DFT results

Crystal, Space group, Case, Theory, Remark, Result
titanium silicide TiSi2, "Fddd, no. 70", "vacancy-mediated cobalt diffusion, on the Ti sublattice, in a pair with one Ti vacancy, cell setting with a < b < c", optB86b-vdW on r²SCAN geometries, not checked against measurements; a structure wasn't relaxed in its final electronic state; an upper bound; activation energies built on it missed their lab check, diffusion barrier along [011] 4.07 eV; upper bound on the 3D migration barrier 4.09 eV; energy of the highest solute–vacancy exchange transition state above the lowest-energy solute–vacancy pair 2.43 eV
NH2 adsorbed on Ru(0001) precovered with 5.9 N per nm², -, 1.02 nm² cell, r²SCAN+rVV10//rev-vdW-DF2, the same calculation in rev-vdW-DF2 missed its lab check on clean surfaces, "formation energy (reference species: NH3(g), H2(g)) -0.64 eV; weakening of adsorption relative to the clean surface (positive if weaker) 0.17 eV"
gaseous Mg(EtCp)2, -, name: bis(ethylcyclopentadienyl)magnesium, ωB97X-D3(BJ), -, shortest distance from the central magnesium atom to a ligand carbon atom 2.315 Å; largest Mg–C separation between centre and ligand 2.334 Å; EtCp-Mg-EtCp angle 178 degrees
SiCl2(a) → SiCl(a) + Cl(a) on the Rh(111) surface with a preadsorbed silicon density of 15.9 atoms/nm², -, slab cell with a surface area of 1.01 nm², r²SCAN+rVV10//rev-vdW-DF2, not checked against measurements; the slab's lower magnetic state isn't used, reaction energy with each species adsorbed separately 0.00 eV
HI/W(110), -, -, detailed balance with unit sticking on optB88-vdW//rev-vdW-DF2, the same calculation in rev-vdW-DF2 missed its lab check on binding energies, log10 of the thermal desorption rate constant k_des in s⁻¹ at 200 °C 7.1; log10 of the thermal desorption rate constant k_des in s⁻¹ at 300 °C 8.4; log10 of the thermal desorption rate constant k_des in s⁻¹ at 400 °C 9.4
Si-Si bond oxidation in an aqueous medium with HO2⁻ as the oxidant (silicon represented by a SiH2(OH)-SiH3 cluster), -, "3 extra explicit H2O, [etchant] = 1 M, multistep oxidation pathway", ωB97M-V/SMD//B3LYP-D4, this method missed its lab check, "electronic energy of the entrance-channel complex relative to the separated-reactant asymptote -65.1 kJ/mol; ΔE‡_el (separated reactants → TS1, Si-O bond formation) -45.8 kJ/mol; E_el(adduct intermediate) − E_el(separated reactants) -63.6 kJ/mol; electronic energy of the second transition state relative to the separated reactants (Si-O forms, Si-Si breaks, O-O breaks and H transfer) -41.0 kJ/mol; electronic energy change from the isolated reactants to the product complex -608.7 kJ/mol"
wurtzite Al0.67Sc0.33N with B on 16.7% of the cation sites, -, "(0001) film at -3% biaxial strain, one quasi-random Al24Sc16B8N48 cell", r²SCAN+rVV10, not checked against measurements, piezoelectrically stiffened longitudinal sound velocity along the c axis 8.93 km s⁻¹
gas-phase dissociative electron attachment e⁻ + ZnMe(SiH3) → Zn(SiH3) + CH3⁻, -, -, CCSD(T)//ωB97X-D3(BJ), not checked against measurements, minimum energy thermochemically required for the reaction at 0 K 3.06 eV